First-principles data

crystal	symmetry	functional	remark	mixing energy relative to MgPtSb and YPtSb in the F-43m structure [meV per atom]
tetragonal yttrium magnesium platinum antimonide YMgPt2Sb2	P-4m2	HSE06 hybrid DFT	doubtful: it includes the strain energy of another functional's geometry	43.03